First-principles data

hybrid DFT (HSE06) run on Cd4Hg2S3TeSe2 (Cm, #8) (remark: doubtful: it includes the strain energy of another functional's geometry) finished: E_mix (ref. Cd4Hg2S3Te3 and Cd4Hg2S3Se3, both Cm) = 9.066 meV atom⁻¹
DFT (LDA) run on Cd4Hg2S3Te2Se (Cm, #8) (remark: doubtful: it includes the strain energy of another functional's geometry) finished: E_mix (ref. Cd4Hg2S3Te3 and Cd4Hg2S3Se3, both Cm) = 8.509 meV atom⁻¹